Calculated properties

According to r2SCAN meta-GGA, Al1 B6 Gd1 N1 O17 Sr5 Y1 (space group No. 1) has a formation energy of -3.04 eV per atom.